Simulation summary

According to HSE06 on r2SCAN+rVV10 geometries, antipolar orthorhombic (Pbca) HfO2 (clamped to the polar phase's (001) plane at -1% biaxial strain, in its own lowest orientation) (remark: not checked against measurements) has a calculated band gap of 6.08 eV.
According to HSE06 on r2SCAN+rVV10 geometries, layered hexagonal Al₀.₇₅Sc₀.₂₅N, held flat, with Ge substituted on 6.25% of cation sites and 2.08% of cation sites left vacant for charge compensation (fully relaxed, single Al₃₂Sc₁₂Ge₃N₄₈ SQS) (remark: this method missed its lab check) has a calculated band gap (counting any defect levels) of 3.26 eV.
According to DD-PBE0 on r2SCAN+rVV10 geometries, perovskite-phase BaTiO₃ with 2 yttrium substituted for titanium and 1 oxygen vacancy for every 8 formula units (energetically preferred among sampled configurations, mechanically free, P1 structure) (remark: not checked against measurements) has a calculated band gap of 4.55 eV.
At the HSE06 on r2SCAN+rVV10 geometries level, anatase TiO₂ co-doped with 1 V on Ti and 1 N on O sites per 8 formula units (lowest-energy configuration in the search, zero-stress geometry, symmetry Cm) (remark: not checked against measurements) shows a calculated band gap of 3.02 eV.
According to HSE06 on r2SCAN+rVV10 geometries, TiO₂:Al (rutile, 2 Al_Ti + 1 V_O in 8 f.u.) (lowest-energy configuration found, (101) film coherently strained to RuO₂, space group P1) (remark: not checked against measurements) has a calculated band gap of 3.82 eV.
According to DFT-LDA, TiO₂:Sr (rutile, 1 Sr_Ti + 1 V_O in 16 f.u.) (lowest-energy configuration in the search, zero-stress geometry, symmetry Cm) (remark: not checked against measurements; the rutile cell is partly reconstructed; the rutile cell can't hold a distortion that may lower it) has a calculated band gap of 1.99 eV.
According to r2SCAN+rVV10, zinc blende GaN co-doped with 16.7% Mg and 16.7% Si on the cation sites (fully relaxed, single Ga₃₂Mg₈Si₈N₄₈ SQS) (remark: the same calculation in HSE06 missed its lab check) has a calculated band gap (counting any defect levels) of 2.39 eV.
According to HSE06 on r2SCAN+rVV10 geometries, tetragonal (P42/nmc) ZrO2 with Ca on 3.12% of the cation sites and compensating vacancies on 1.56% of the O sites (clamped to the polar phase's (001) plane at -2% biaxial strain, in its own lowest orientation, one quasi-random Zr31CaO63 cell) (remark: not checked against measurements) has a calculated band gap (counting any defect levels) of 5.49 eV.
At the DFT (PBEsol) level, a TiO₂/GeO₂ superlattice (anatase structure, (001) orientation) (alternating 3 and 1 cation layers, stress-free, space group P4̄m2) (remark: not checked against measurements) shows a calculated band gap of 2.04 eV.
At the HSE06 on r2SCAN+rVV10 geometries level, RP-phase Sr₄Ti₃O₁₀ ((001) film at +1% biaxial strain, space group Fmm2) (remark: not checked against measurements) shows a calculated band gap of 3.41 eV.
At the r2SCAN+rVV10 level, the 180° domain wall on (010) in polar orthorhombic (Pca21) Hf0.75Zr0.25O2 (with the tetragonal pattern reversed and the polar layers in register, which is locally Pbca, cations ordered with one Zr in each 12-atom cell) (remark: not checked against measurements) shows a calculated band gap (of a single domain, on the supercell's k-mesh) of 4.70 eV, a calculated band gap (with the walls, on the supercell's k-mesh) of 4.65 eV, a VBM energy measured from the VBM of a single domain of -0.01 eV and a conduction band minimum relative to that of a single domain of -0.05 eV.
At the r2SCAN+rVV10 level, La-substituted wurtzite AlN (16.7% of all cation sites) with substitution limited to every second c-plane cation layer (Al₄₀La₈N₄₈ cell at its equilibrium lattice parameters) (remark: the same calculation in HSE06 missed its lab check) shows a calculated band gap (counting any defect levels) of 2.41 eV.
At the DD-PBE0 on r2SCAN+rVV10 geometries level, rutile TiO2 with 1 Zn for Ti and 1 O vacancy in 12 formula units (lowest arrangement found, stress-free, space group Pm) (remark: not checked against measurements) shows a calculated band gap of 3.35 eV.
According to HSE06 on r2SCAN+rVV10 geometries, wurtzite Al0.67Sc0.33N with O on 6.25% of the anion sites and compensating vacancies on 2.08% of the cation sites (stress-free, one quasi-random Al31Sc16N45O3 cell) (remark: this method missed its lab check) has a calculated band gap (counting any defect levels) of 4.38 eV.
According to r2SCAN+rVV10//rev-vdW-DF2, MoOBr4 in P-1 (remark: has imaginary modes; on a k-mesh that can miss the band edges) has a calculated band gap of 0.88 eV.
According to DFT (PBEsol), wurtzite AlN with Gd on 16.7% of the cation sites ((0001) film at +2% biaxial strain, one quasi-random Al40Gd8N48 cell) (remark: the same calculation in HSE06 missed its lab check; 4f levels left out) has a calculated band gap (counting any defect levels) of 2.98 eV.
According to DD-PBE0 on r2SCAN+rVV10 geometries, Mg/Ta co-substituted rutile TiO₂ (4 Mg and 8 Ta per 12 f.u., each replacing one Ti) (most stable configuration found, cell and ions fully relaxed, P42/mnm symmetry) (remark: not checked against measurements) has a calculated band gap of 4.69 eV.
According to r2SCAN meta-GGA, barium-doped ZrO₂ in the polar Pca2_1 phase, Ba on 9.38% of cation sites with compensating V_O on 4.69% of O sites (fully relaxed, single Zr₂₉Ba₃O₆₁ SQS) (remark: not checked against measurements; the polar phase is strongly distorted) has a calculated band gap (counting any defect levels) of 4.11 eV.
According to HSE06 on r2SCAN+rVV10 geometries, Ga-doped monoclinic Hf₀.₅Zr₀.₅O₂ (P21/c) with Ga on 12.5% of cation sites and charge-compensating vacancies on 3.12% of O sites (coherent with the (001) plane of the polar phase at 0% biaxial strain, in its own most stable orientation, one SQS supercell (Hf₁₄Zr₁₄Ga₄O₆₂)) (remark: not checked against measurements) has a calculated band gap (counting any defect levels) of 5.32 eV.
At the HSE06 on r2SCAN+rVV10 geometries level, a vdW trilayer of WSe₂ (AbA, bottom), MoSe₂ (CaC, middle) and WSe₂ (AcA, top) (site letters run upward, cations lowercase and anions uppercase, layers constrained to equal in-plane lattice constants) (remark: not checked against measurements) shows a calculated band gap of 1.60 eV.
According to r2SCAN meta-GGA, a zb-Al₀.₆₇Sc₀.₃₃N supercell with Be substituted at 18.8% of the cation positions and 6.25% of the N positions emptied to compensate (fully relaxed, single Al₂₃Sc₁₆Be₉N₄₅ SQS) (remark: the same calculation in HSE06 missed its lab check) has a calculated band gap (counting any defect levels) of 2.16 eV.
At the HSE06 hybrid DFT level, lead-doped ZrO₂ in the polar Pca2_1 phase, Pb on 9.38% of cation sites with compensating V_O on 4.69% of O sites (fully relaxed, single Zr₂₉Pb₃O₆₁ SQS) (remark: not checked against measurements) shows a calculated band gap (counting any defect levels) of 4.02 eV.
At the HSE06 on r2SCAN+rVV10 geometries level, polar orthorhombic (Pca21) HfO2 with Mg on 3.12% of the cation sites and compensating vacancies on 1.56% of the O sites ((001) film at -2% biaxial strain, one quasi-random Hf31MgO63 cell) (remark: not checked against measurements) shows a calculated band gap (counting any defect levels) of 5.39 eV.
According to HSE06 on r2SCAN+rVV10 geometries, rutile-type TiO₂ with 1 substitutional Ca on the Ti sublattice and 2 interstitial H per 8-formula-unit cell (lowest-energy configuration in the search, zero-stress geometry, symmetry Cm) (remark: not checked against measurements) has a calculated band gap of 3.89 eV.